Computed values

formula; symmetry; functional; cell volume per atom [Å^3/atom]
ordered GaP0.75Sb0.25; I-42m; HSE06; 22.3